Calculated properties

r²SCAN molecular dynamics predicts that a recoiling O atom in HfO2 (monoclinic baddeleyite structure, axes a < b < c, β = 99°, bonded to 4 Hf, 192-atom cell at 0 K, kicked along [0.99 -1 -0.94], 71° from pointing at a bonded neighbour, on a line that passes 0.1 Å from the O atom 3.6 Å ahead, one trajectory after a recoil of 14.3 eV) (remark: may be off, as a trajectory didn't conserve energy well) has a ΔE_pot at 2.58 fs (relative to the pristine crystal) of 0.56 eV, a ΔE_pot at 4.34 fs (relative to the pristine crystal) of 1.31 eV, a ΔE_pot at 6.15 fs (relative to the pristine crystal) of 2.21 eV, a ΔE_pot at 9.01 fs (relative to the pristine crystal) of 3.79 eV, a ΔE_pot at 13.26 fs (relative to the pristine crystal) of 6.22 eV and a ΔE_pot at 18.42 fs (relative to the pristine crystal) of 8.59 eV. r²SCAN on HSE06 geometries predicts that a pair made of a substitutional tin impurity at the zinc site and a zinc vacancy (Sn(Zn)–V(Zn)) in wurtzite ZnO (P63mc, #186) (charge +1, spin 1/2, about C1 symmetry, nucleus: Zn with 4 O at 1.93 to 2.01 Å, 2.01 Å from the atom with the most spin) (remark: the isotropic part lacks core polarization) has a ⁶⁷Zn isotropic hyperfine interaction A_iso of -17.5 MHz and an axial component (A∥ − A_iso)/2 of the ⁶⁷Zn hyperfine tensor of 2.68 MHz. r²SCAN+rVV10 gives strontium-doped ZrO2 in the polar Pca2_1 phase, Sr on 6.25% of cation sites with compensating V_O on 3.12% of O sites (ε_biax = +2%, (001) film, one Zr30Sr2O62 SQS, monodomain, axes: 1 long, 3 along P (P = 0 in fluorite)) a clamped-ion contribution to the piezoelectric constant e33 of 0.51 C m⁻², an ion-relaxation contribution to e33 of -2.61 C m⁻² and an elastic constant C33 without internal-strain relaxation of 382 GPa. DFT (r2SCAN) predicts that the fcc Ir(111) / about 10 Å of melt-quenched TiN / fcc Ir(111) junction (the lowest in energy of 3 small samples, listed from the bottom up, close-packed rows parallel, the two leads aligned) (remark: this method missed its lab check; a learned potential made the glass; the film is partly ordered) has a rigid W_sep at the weakest rigid cut of 4.12 J/m2, a relaxed work of separation at the weakest rigid cut of 3.85 J/m2, a rigid W_sep of the interface between lower Ir and TiN of 4.54 J/m2 and an unrelaxed work of separation of the TiN/upper Ir interface of 5.11 J/m2. binary-encounter-Bethe (BEB) theory on Hartree-Fock orbitals with an ωB97M-V threshold predicts that gaseous SiOCl2 (name: dichlorooxosilicon) (remark: not checked against measurements) has a k_ion (Maxwellian electrons, kBT = 2 eV) of 1.2e-16 m³/s, a k_ion (Maxwellian electrons, kBT = 3 eV) of 1.3e-15 m³/s, a k_ion (Maxwellian electrons, kBT = 5 eV) of 1e-14 m³/s and a k_ion (Maxwellian electrons, kBT = 10 eV) of 6e-14 m³/s. PBEsol at r²SCAN's lattice predicts that a pair made of a carbon interstitial and an interstitial nitrogen atom (C(i)–N(i)) in 4H-SiC (4H host, defect with charge +1 and Cs point-group symmetry) has a shortest C–C bond length at the defect of 1.351 Å and a N–C bond length at the defect of 1.423 Å. PBEsol on rescaled r²SCAN geometries gives interstitial Cl in Pt (Fm-3m) (under 1 bar each of HCl and H2, if no compound forms) (remark: not checked against measurements; run without spin, though r2SCAN would give the crystal moments; the small cell strains the interstitial, raising its energy) a common logarithm of the equilibrium Cl-to-host atom ratio in solid solution at 100 °C of -91.5, a common logarithm of the equilibrium Cl-to-host atom ratio in solid solution at 400 °C of -53.0 and a common logarithm of the equilibrium Cl-to-host atom ratio in solid solution at 800 °C of -35.2. transition-state theory on rev-vdW-DF2//r²SCAN+rVV10 (no better than guessing on published processes) predicts that the initial uptake of MoCl5 after the inhibitor pyridine (100 Pa; a full layer wherever it stays) on bare Mo(110) vs. the (0001) face of β-Si3N4 with 6.0 OH and 6.0 NH per nm² (gas-phase precursor at a pressure of 10 Pa) (remark: this method missed its lab check on sticking probabilities; first steps on ideal surfaces, not a film's selectivity; the limits are for a further step that takes 1 s or no time; the slab has a lower form; this approach missed its lab check on selectivity; uptake on Mo(110) may be too high; uptake on hydroxylated Si3N4 may be too high) has a lower bound on log10 of the Mo(110):hydroxylated Si3N4 uptake-rate ratio at 400 °C of -0.5, a lower bound on log10 of the Mo(110):hydroxylated Si3N4 uptake-rate ratio at 550 °C of -2.9, an upper bound on log₁₀(r_Mo(110)/r_Si3N4) for hydroxylated Si3N4 at 400 °C of 6.0 and an upper bound on log₁₀(r_Mo(110)/r_Si3N4) for hydroxylated Si3N4 at 550 °C of 5.7. r²SCAN+rVV10 predicts that an inhibitor layer of (dimethylamino)trimethylsilane (bound by SiMe3(NMe2) + H* → SiC3H9* + C2H7N) on hydroxylated hexagonal La2O3(0001), with 10.0 OH per nm² (1.20 nm² cell) (remark: this method missed its lab check on layers' densities and losses; the slab has a lower form; this layer may not form) has a number of molecules per unit area at saturation (until sites run out or further molecules gain over 0.5 eV less than the first) of 2.5 molecules per nm². DFT (r2SCAN) predicts that C at the asymmetric 70° grain boundary (10 -6 -4 1)/(8 -6 -2 -9) in hcp Ru (lowest arrangement found, 7.94 solute atoms per nm²) (remark: the solute changed the boundary's structure) has a minimum C-Ru distance of 1.94 Å, a ⟨q_Bader⟩ of solute C of -0.80 e and a mean Voronoi cell volume of solute C of 9.9 Å^3. RPBE//rev-vdW-DF2 gives the reaction SiBrCl2* → SiCl2* + Br* on Si-terminated TiSi(210) (axes b < c < a) a barrier height from the adsorbed reactant to the transition state of 0.07 eV. rev-vdW-DF2//r²SCAN+rVV10 gives the reaction GeH4(g) → GeH3* + H* (dissociative adsorption) at the two atoms of one dimer (bare Ge and bare Ge) on clean Ge(001)-2×1, strained by −1.5% in its plane (2.48 nm² cell) (remark: not checked against measurements) an E_ads before reaction (negative = bound) of -0.30 eV and a product energy referenced to the separated reactants of -1.30 eV. r²SCAN+rVV10//rev-vdW-DF2 gives CoCp2 adsorbed on Al/Co-terminated CoAl(110) (remark: the same calculation in rev-vdW-DF2 missed its lab check on binding energies; the program warned about an electronic state; the slab's lower magnetic state isn't used) a Gibbs free energy change on adsorption (harmonic) at 200 °C and 10 Pa of -0.08 eV, a Gibbs free energy change on adsorption (harmonic) at 300 °C and 10 Pa of 0.22 eV and a Gibbs free energy change on adsorption (harmonic) at 400 °C and 10 Pa of 0.52 eV. DFT (r2SCAN) gives an O atom (bonded to 1 In, 1 Ga and 1 Zn; 3.22 Å from the defect) at interstitial H (charge -1; as H on metal; nearest metals Zn at 1.6 Å, Zn at 1.7 Å, Zn at 2.5 Å, Zn at 2.9 Å and Zn at 3.1 Å) in low-density a-InGaZnO4 model with ρ = 5.53 g·cm⁻³ (remark: not checked against measurements; a learned potential made the glass; usually not the lowest form at this charge; includes a lasting rearrangement of the glass; without the cell's charged background, about 0.2 eV higher per unit of positive charge; with the core hole its sign may differ) an O 1s binding energy shift without final-state effects, relative to the O average in the defect-free film of -0.44 eV and a ΔEB(O 1s, initial state) with respect to the same site in the defect-free cell of -0.15 eV. DFT (r2SCAN) predicts that an O atom (bonded to 2 In and 1 Ga; 2.66 Å from the defect) at an O vacancy (charge +2; the missing O was bonded to 1 In and 2 Ga; nearest metals In at 2.2 Å, Ga at 2.7 Å, Ga at 2.8 Å, In at 3.3 Å and Ga at 3.5 Å) in amorphous indium gallium zinc oxide with an atomic ratio of In:Ga:Zn = 1:4:1 (remark: not checked against measurements; a learned potential made the glass; without the cell's charged background, about 0.2 eV higher per unit of positive charge; with the core hole its sign may differ) has an O 1s binding energy shift without final-state effects, relative to the O average in the defect-free film of -0.11 eV and a ΔEB(O 1s, initial state) with respect to the same site in the defect-free cell of 0.21 eV. DFT (r2SCAN) gives an O atom (bonded to 1 In, 1 Ga and 1 Zn; 2.94 Å from the defect) at interstitial H (charge -1; as a hydroxyl; nearest metals Ga at 2.5 Å, Zn at 2.8 Å, In at 2.9 Å, Ga at 3.0 Å and Zn at 3.3 Å) in amorphous indium gallium zinc oxide with an atomic ratio of In:Ga:Zn = 1:1:2 (remark: not checked against measurements; a learned potential made the glass; metals trap two of the electrons, and in HSE06 such forms are almost never as stable as charge +1; includes a lasting rearrangement of the glass; without the cell's charged background, about 0.2 eV higher per unit of positive charge; with the core hole its sign may differ) an O 1s binding energy shift without final-state effects, relative to the O average in the defect-free film of -0.36 eV and a ΔEB(O 1s, initial state) with respect to the same site in the defect-free cell of -0.10 eV.